{"compound": "orthorhombic Sc2CuSe", "space_group": "No. 63", "method": "HISS", "calculated energy gap [eV]": 0.0}
{"compound": "trigonal ordered In0.5Ga0.5S0.5Te0.5", "space_group": "No. 164", "method": "HSE06+D3", "calculated energy gap [eV]": 0.6}
{"compound": "tetragonal ordered SrZr0.5Ti0.5O3(100) slab", "space_group": "No. 87", "system": "d_slab = 11.2 Å", "method": "HSE06", "calculated energy gap [eV]": 4.5}
{"compound": "HgGaSbTe", "space_group": "R3m", "method": "PBEsol", "calculated energy gap [eV]": 0.0}
{"compound": "trigonal ordered Ca2Pb3As3O12Br0.5Cl0.5", "space_group": "No. 147", "method": "HSE06", "calculated energy gap [eV]": 4.7}
{"compound": "hexagonal In7Ag", "space_group": "No. 187", "method": "HSE06", "calculated energy gap [eV]": 0.0}
{"compound": "orthorhombic ordered In0.6Al0.4P0.8As0.2", "space_group": "No. 44", "method": "HISS", "calculated energy gap [eV]": 2.3}
{"compound": "hexagonal MoNi5", "space_group": "No. 189", "method": "HSE06", "calculated energy gap [eV]": 0.0}